DFT results

Crystal  Case  Functional  Remark  Result
InSb:S (F-43m, N_S = 2.3×10²⁰ cm⁻³, 1.56% of Sb sites)  neutral dopants in a periodic supercell, lattice constants fixed at the undoped r2SCAN+rVV10 values, without SOC  LAK on r2SCAN geometries  the same calculation in HSE06 missed its lab check; the band is ill-defined at some k-points; the Fermi level is uncertain; the sampled k-points may miss some valleys  Fermi level above the valence band edge 1.085 eV; rise of the absorption edge 0.785 eV
InAlP2 (P-4m2) with Si on 3.12% of the In sites (3.4×10²⁰ cm⁻³)  ordered alloy, periodic array of neutral dopants, at the undoped r2SCAN lattice, no spin-orbit coupling  TASK on r2SCAN geometries  the same calculation in HSE06 missed its lab check; the band is ill-defined at some k-points; the sampled k-points may miss some valleys  Fermi level above the valence band edge 2.512 eV; optical effective mass of the electrons 0.558 m_e; unscreened plasma energy 0.917 eV